Calculations on an isolated pair of neutral C and Kr atoms (lowest electronic state found, the interaction energy over the bare nuclei's repulsion) with scalar-relativistic r²SCAN (remark: not checked against measurements) yield a screening function at r = 0.4 Å of 0.117, a screening function at r = 0.45 Å of 0.0953, a screening function at r = 0.5 Å of 0.0786, a screening function at r = 0.6 Å of 0.0556, a screening function at r = 0.7 Å of 0.0406 and a screening function at r = 0.8 Å of 0.0294.
Calculations on the reaction Ta(NH)* → Ta* + NH* on N-terminated ε-TaN(10-11) with r²SCAN+rVV10//rev-vdW-DF2 (remark: this method puts whole depositions too far uphill) yield an energy change of the surface reaction, each species adsorbed on its own of 0.59 eV.
Calculations on an O atom (neighbours Ga at 1.83 Å (which has 4 O), Zn at 1.98 Å (4 O), In at 2.14 Å (5 O)) in amorphous In-Ga-Zn oxide (In:Ga:Zn = 1:1:4) (defect-free, quenched sample 3, 1 eV broadening, energy scale calibrated to ZnO's measured peak) with LAK with a full core hole on r²SCAN geometries (remark: such values missed their lab check; a learned potential made the glass) yield an energy of the 5th of 5 peaks in the oxygen K-edge X-ray absorption spectrum of 544.8 eV.
Calculations on the gas-phase reaction Cr(CO)5(PH3) → Cr(CO)5 + PH3 with a collision-limit estimate on PBE0-D3(BJ) (remark: not checked against measurements) yield a log10 of an upper bound on the high-pressure rate constant in s⁻¹ at 200 °C of 1.0, a log10 of an upper bound on the high-pressure rate constant in s⁻¹ at 300 °C of 4.1 and a log10 of an upper bound on the high-pressure rate constant in s⁻¹ at 400 °C of 6.2.
Calculations on a Zn atom (bonded to 4 O and 1 H; to 5 O without the defect; 1.94 Å from the defect) at an O vacancy holding one H (charge +1; as H on metal; the missing O was bonded to 1 In and 2 Zn; nearest metals Zn at 1.9 Å, In at 2.0 Å, Zn at 2.0 Å, In at 3.2 Å and Zn at 3.3 Å) in amorphous In-Zn mixed oxide with a molar In-to-Zn ratio of 1:2 with HSE06 on r²SCAN geometries (remark: such values missed their lab check; a learned potential made the glass) yield a zinc-67 quadrupolar coupling C_Q of -10.7 MHz.
With r²SCAN+rVV10 on rescaled rev-vdW-DF2 geometries, we obtain for Ru_Al in CoAl(110) (Al/Co-terminated, site depth 4.1 Å) (remark: the same calculation in rev-vdW-DF2 missed its lab check on pure metals; the slab may have a lower magnetic state; magnetic, but relaxed without spin) a Ru_Al defect formation energy with chemical potentials from solid Ru and solid Al of 3.08 eV.
Calculations on near-surface F diffusion into the Si-terminated (112) slab of tetragonal MoSi2 (1.2 F atoms/nm², from the lowest-energy site within 2.15 Å below the surface to the lowest-energy site at a depth of 2.15–4.3 Å) with BEEF-vdW on rescaled rev-vdW-DF2 geometries (remark: not checked against measurements; a host atom moved far off its site) yield an effective barrier for the overall process, ZPE not included of 2.93 eV.
Calculations on an O vacancy holding one H in amorphous In-Zn oxide (In:Zn = 1:1) (at EF = E_CBM, against ½O2 and ½H2) with DD-PBE0 (remark: a learned potential made the glass; not checked against measurements; some of its traps are shallow in r2SCAN, and may ionise in a larger cell) yield a standard deviation of the formation energy over sites, charge state -1 of 0.75 eV.
With HSE06 on r²SCAN geometries, we obtain for an O atom (bonded to 2 In and 1 Ga; 3.85 Å from the defect) at interstitial H (charge -1; as a hydroxyl; nearest metals Zn at 2.4 Å, Ga at 2.5 Å, In at 2.6 Å, In at 2.7 Å and In at 2.8 Å) in amorphous oxide with a metal composition of In:Ga:Zn = 5:1:3 (remark: such values missed their lab check; a learned potential made the glass; metals trap two of the electrons, and in HSE06 such forms are almost never as stable as charge +1) a ¹⁷O quadrupole coupling constant (C_Q) of 4.63 MHz.
With r2SCAN, we obtain for a Zn atom (bonded to 4 O; 3.26 Å from the defect) at an O vacancy (charge 0; the missing O was bonded to 2 In and 1 Ga; nearest metals Ga at 1.8 Å, In at 1.8 Å, In at 2.7 Å, Ga at 2.9 Å and Zn at 3.3 Å) in reduced-density amorphous InGaZnO4 (ρ = 5.53 g cm⁻³) (remark: such values missed their lab check; a learned potential made the glass) a zinc-67 quadrupolar coupling C_Q of 21.7 MHz and a ηQ of 0.61.
Calculations on an aluminum atom occupying a silicon lattice site (Al_Si) in sinoite (Si2N2O) (charge 0, spin 1/2, about C1 symmetry, nucleus: Al with 1 O at 1.69 Å and 3 N at 1.80 to 1.93 Å, part of the defect, 1.93 Å from the atom with the most spin) with DD-PBE0 on HSE06 geometries (remark: the isotropic part lacks core polarization) yield an a_iso(²⁷Al) of -21.1 MHz and a ²⁷Al anisotropic hyperfine constant b (A∥ = a + 2b) of 0.63 MHz.
With B2GP-PLYP-D3(BJ)//ωB97X-D3(BJ), we obtain for the vapor-phase elimination of atomic F from CH2FCN to give CH2CN (parent molecule: fluoroacetonitrile) (remark: not checked against measurements) a bond dissociation energy at 0 K of 4.15 eV.
Calculations on three-coordinated Si defect (2 × Si, 1 × O neighbors) near the interface of Si(001) with a SiO2/HfO2 stack, SiO2 next to the Si (0.6 Å into the Si from interface 1, the upper (001) face of Si against SiO2, total charge 0, reaction: Si-Cl + H2O → Si-OH + HCl) with RPBE + transition-state theory with a kT/h prefactor (remark: one path at one site in one model; the bonds that change differ from those named; not checked against measurements) yield a decadic logarithm of the forward rate constant in 1/s, corrected for zero-point energy, at 125 °C of 7.6, a decadic logarithm of the forward rate constant in 1/s, corrected for zero-point energy, at 400 °C of 10.0, a decadic logarithm of the ZPVE-corrected rate constant of the reverse reaction in s⁻¹ at 125 °C of -32.0 and a decadic logarithm of the ZPVE-corrected rate constant of the reverse reaction in s⁻¹ at 400 °C of -13.4.
Calculations on In–N bond cleavage in In(OH)2(H2O)-NHIn(OH)2(H2O) (a cluster model of InN) by HF together with H3O⁺ in aqueous solution (1 M pre-complexed etchant, +3 explicit H2O, new metal-ligand bond forms first) with B3LYP-D4/C-PCM (remark: this method missed its lab check; the metal has fewer neighbors than in many solids, so may react far more easily than its film; the metal may hold too few waters; ωB97M-V's barriers on metals are below measured ones; forms with a further bridge, which can be much lower, were left out) yield a Gibbs free energy increase at 25 °C between the two points that define the ωB97M-V barrier of 68.7 kJ mol⁻¹.
Calculations on an O atom (bonded to 3 In and 1 Zn; 3.18 Å from the defect) at interstitial H (charge -1; as H on metal; nearest metals In at 1.8 Å, In at 2.0 Å, In at 2.8 Å, In at 3.0 Å and In at 3.4 Å) in amorphous oxide with a metal composition of In:Ga:Zn = 3:1:2 with r2SCAN (remark: not checked against measurements; a learned potential made the glass; usually not the lowest form at this charge; includes a lasting rearrangement of the glass; without the cell's charged background, about 0.2 eV higher per unit of positive charge; with the core hole its sign may differ) yield an initial-state oxygen 1s core-electron binding energy minus its mean value in the film without defects of -0.27 eV and an initial-state chemical shift of the O 1s XPS binding energy from the same atom's defect-free value of -0.10 eV.
With DD-r²SCAN, we obtain for interstitial Pt in alpha-quartz SiO2 (space group P3221) (net spin 0 μB at charge 0 and 1 μB at charge -1) (remark: one charge is never the lowest (negative U); such values missed their lab check) a Franck–Condon shift dFC in charge state 0, from the geometry of charge state -1 of 2.09 eV and a Franck–Condon shift dFC in charge state -1, from the geometry of charge state 0 of 2.40 eV.
With LAK on r²SCAN geometries, we obtain for an O atom (bonded to 4 In; 3.89 Å from the defect) at an O vacancy (charge +2; the missing O was bonded to 3 In; nearest metals In at 2.5 Å, In at 2.7 Å, In at 2.8 Å, In at 2.9 Å and In at 3.6 Å) in amorphous In2O3 (remark: such values missed their lab check; a learned potential made the glass; the sign means little, as η is near 1) a ¹⁷O quadrupole coupling constant (C_Q) of -1.58 MHz.
With rev-vdW-DF2 on r²SCAN+rVV10 geometries, we obtain for 1T-PtSe2 monolayer, free-standing, with adjacent upper-face and lower-face Se vacancies at minimum separation and one Mo atom (remark: not checked against measurements; may not be converged; a trap on the path costs more to leave; leaving the opening costs more) a through-plane migration barrier across the sheet from the landing site of 0.23 eV.
Calculations on amorphous In-Zn oxide (In:Zn = 1:5) (defect-free, quenched sample 1) with HSE06 ΔSCF on r²SCAN geometries (remark: such values missed their lab check; a learned potential made the glass) yield a shift in the average binding-energy separation (O 1s minus In 3d) with respect to crystalline In2O3 of -0.09 eV and a shift in the average binding-energy separation (O 1s minus Zn 2p) with respect to crystalline ZnO of -0.35 eV.
With ωB97M-V/SMD//B3LYP-D4, we obtain for In–N bond oxidation in In(OH)2(H2O)-NH2 (InN cluster model) by aqueous H2O2 (explicit solvation by 3 extra waters, 1 molar etchant, oxidation in more than one elementary step) (remark: this method missed its lab check; the change with temperature is unreliable; probably too high, as this functional overestimates saddles with a long O-O bond; the metal has fewer neighbors than in many solids, so may react far more easily than its film; the metal may hold too few waters; ωB97M-V's barriers on metals are below measured ones) an effective activation Gibbs energy at 80 °C (maximum rise above the lowest preceding minimum, reactants included) of 145.1 kJ mol⁻¹ and a log10 of the per-bond transition state theory rate in s⁻¹ at 80 °C in 1 M etchant of -8.6.
Calculations on complex of one oxygen vacancy and 2 hydrogen atoms near the a-Al2O3/a-InGaZnO4 interface (distance from interface 2 into the amorphous Al2O3: 2.0 Å) with r2SCAN (remark: one site in one model; a lower structure may be missing; not checked against measurements) yield an energy released on binding 2 free H atoms at constant charge +2 of 4.89 eV.
Calculations on the reaction B-O + HCl → B-Cl + H-O of one molecule with one B-O bond in Si28B6P4O75 model of BPSG with three B and two P for every 14 Si (single representative site, bond length 1.35 Å, bond angle 142° at the leaving O, nearest neighbors 3 O for the attacked B and 1 B and 1 Si for the leaving O) with rev-vdW-DF2 on r²SCAN+rVV10 geometries (remark: barely checked against measurements; the glass is a bond-switching model; probably about 0.2 eV too low, to judge by coupled cluster on molecules; the highest of 2 saddles) yield an energy of the transition state with respect to the separated reactants (free molecule and glass) of 1.42 eV and an ETS − E(lowest state of the molecule beside the bond) of 1.53 eV.
Calculations on SiH3(NiPr2) on clean Ta(110) (adsorbed without dissociation, 0.81/nm²) with r²SCAN+rVV10 (remark: this method missed its lab check; at best metastable, as a reacted form is lower in r2SCAN+rVV10) yield an adsorption energy, negative when adsorption is favourable of -2.97 eV.
Calculations on the gas-phase reaction TaCl4(NHiPr) → TaCl4 + NHiPr with PBE0-D3(BJ) yield a Ta-L bond length in the reactant (L = leaving ligand, bound through N) of 1.926 Å, a sum of Wiberg-Mayer bond orders to the leaving ligand of 1.20, a compliance-based force constant of the bond that breaks of 390 N/m, a net Bader charge on the leaving group in the reactant of -0.36 e and a vertical bond dissociation energy, electronic energy only of 426 kJ mol⁻¹.
With PBE0-D3(BJ)//ωB97X-D3(BJ), we obtain for the protonolysis reaction Rh(CH2CHCH2)3(g) + H2O2(g) → Rh(CH2CHCH2)2(OOH)(g) + CH3CHCH2(g) (remark: the same calculation in ωB97M-V missed its lab check on activation energies; the saddle lies below the separated products) a H(TS) − H(separated reactants) at 298 K on the singlet (S = 0) surface of 33.3 kJ mol⁻¹.
Calculations on the gas-phase dissociative electron attachment e⁻ + ZrMeF2 → ZrF2 + CH3⁻ with r²SCAN-D4//ωB97X-D3(BJ) (remark: not checked against measurements; a ground state's spin is unsure) yield a thermochemical threshold at 0 K of 3.16 eV.
With transition-state theory on r²SCAN+rVV10, we obtain for the reaction Mo(NMe2)4 → Mo(NMe2)3* + NMe2* (Mo(NMe2)4 = tetrakis(dimethylamido)molybdenum) at a full inhibitor layer of (dimethylamino)trimethylsilane (bound by SiMe3(NMe2) → SiC5H14N* + ½ H2; 2.0 per nm²), less one molecule per cell, on bare W(110) (1.48 nm² cell, gas at 10 Pa) (remark: not checked against measurements; the product can fall back, so it assumes a further step that takes 1 s; with estimated vibrations) a lg(r_net / s⁻¹) per site, competing pathways excluded, T = 150 °C of -1.0, a lg(r_net / s⁻¹) per site, competing pathways excluded, T = 250 °C of -0.6 and a lg(r_net / s⁻¹) per site, competing pathways excluded, T = 350 °C of -0.3.
Calculations on the Br-loss channel forming ZrBr⁻ in DEA to gaseous ZrBr2 with PBE0-D3(BJ)//ωB97X-D3(BJ) (remark: not checked against measurements) yield a thermochemical threshold at 0 K of 3.63 eV.
Calculations on Rh/Rh(111), single adatom at a B-type step with alternating Rh and Mg edge atoms with PBEsol (remark: the same calculation in r2SCAN+rVV10 missed its lab check on barriers; the adatom is metastable, as it's lower once it enters or rearranges the surface; the added element's arrangement is assumed) yield a diffusion barrier for hops on the terrace above the step of 0.252 eV, an Ea for hopping along the step foot of 0.711 eV, a step-descent barrier by hopping, from the upper step edge of 1.375 eV, an Ehrlich-Schwoebel (ES) barrier, hopping mechanism, as descent saddle minus terrace saddle of 0.985 eV, a step-descent barrier by exchange, from the upper step edge of 0.401 eV and an Ehrlich–Schwöbel barrier via atomic exchange (saddle-point energy at the step minus that on the terrace) of 0.012 eV.
Calculations on Li3In2 (space group R-3m) (r2SCAN structure) with PBEsol yield an areal ballistic conductance for transport normal to the (0001) plane of 0.374 ×10¹⁵ S/m², an areal ballistic conductance for transport normal to the (10-10) plane of 0.466 ×10¹⁵ S/m², an areal ballistic conductance for transport normal to the (11-20) plane of 0.470 ×10¹⁵ S/m² and an areal ballistic conductance for transport normal to the (10-11) plane of 0.451 ×10¹⁵ S/m².
Calculations on Ni on Si's site in diamond cubic Si (space group Fd-3m) (net spin 1 μB at charge -1 and 2 μB at charge -2) with HISS (remark: the spin is unsure; such values missed their lab check) yield a vertical emission energy for radiative capture of an electron by the defect in charge state -1 of 0.15 eV, an E_abs for electron photoemission to the conduction band from q = -2 (vertical) of 0.42 eV, a vertical emission energy for radiative capture of a hole by the defect in charge state -2 of 1.01 eV and a vertical excitation energy from the VBM to the defect level, initial charge state -1 of 1.27 eV.
Calculations on (1-ethyl-1,4-cyclohexadiene)(ethylbenzene)ruthenium adsorbed on a full inhibitor layer of trimethoxy(propyl)silane (bound by Si(nPr)(OMe)3 → SiC6H15O3* + ½ H2; 1.9 per nm²) on bare Ru(0001) surface (surface cell area 1.57 nm², p = 10 Pa) with transition-state theory on optB88-vdW//r²SCAN+rVV10 (remark: not checked against measurements; with estimated vibrations) yield a log10 of the equilibrium fractional coverage by the intact molecule at 250 °C, ignoring reactions of -5.9.